{"formula": "Rh2Al3", "sg": "P-3m1", "xc": "HSE06 hybrid DFT", "remark": "doubtful: it includes the strain energy of another functional's geometry", "relative energy vs. the I4/mmm polymorph [meV per atom]": 58.14}